We ran transition-state theory on rev-vdW-DF2//r2SCAN+rVV10 on the etch step (*Si)2(*SiCl)Si• + CF4(g) → (*Si)2(*SiCl)SiF + CF3(g) (the dangling bond taking F from CF4) on Si(100)(2×1) with two Cl atoms per dimer (one on each Si) (1.18 nm² cell) (remark: r2SCAN+rVV10 missed its lab check on barriers; semilocal DFT tends to lower or remove radicals' barriers) and found that its log₁₀[r(1 Torr, 25 °C)/s⁻¹] for reaction from the gas phase (r per free site) is -9.9, its log₁₀[r(1 Torr, 250 °C)/s⁻¹] for reaction from the gas phase (r per free site) is -4.1, its log₁₀[r(1 Torr, 600 °C)/s⁻¹] for reaction from the gas phase (r per free site) is -0.8, its log10(k/s⁻¹) for barrier crossing from the adsorbed state at 25 °C is -1.9 and its log10(k/s⁻¹) for barrier crossing from the adsorbed state at 250 °C is 4.5. When the etch step (*O)SiF3 + H2O(g) → *OH + SiF3(OH)(g) (H2O breaking the last Si-O back bond; once the site has reacted with 1 HF) on a-SiO2 with F at an areal density of 4.1 × 10¹⁴ cm⁻² (at the Si that starts bonded to F at 1.56, F at 1.57, F at 1.57 and O at 1.61 Å, whose 1.61 Å bond breaks, 1.45 nm² cell) is calculated with transition-state theory on r2SCAN+rVV10 (remark: this method missed its lab check on barriers; one patch of a glass that a learned potential made; one site of one small amorphous model; the surface is metastable, as it has a lower form), the log₁₀[r(1 Torr, 25 °C)/s⁻¹] for reaction from the gas phase (r per free site) is -7.5, the log₁₀[r(1 Torr, 250 °C)/s⁻¹] for reaction from the gas phase (r per free site) is -3.4, the log₁₀[r(1 Torr, 600 °C)/s⁻¹] for reaction from the gas phase (r per free site) is -1.1, the log10(k/s⁻¹) for barrier crossing from the adsorbed state at 25 °C is -2.4, the log10(k/s⁻¹) for barrier crossing from the adsorbed state at 250 °C is 3.8 and the log10(k/s⁻¹) for barrier crossing from the adsorbed state at 600 °C is 7.0.